DFT results

Be2BiP3Si2 (space group No. 5) was studied in PET-OMAD-S (machine-learned potential) (remark: without LO-TO splitting), where its top zone-centre optical mode equals 589 cm^-1.

Within SevenNet-0 (machine-learned potential), Cr3S4 (space group R-3) (remark: without LO-TO splitting) is found to have a top zone-centre optical mode of 382 cm^-1.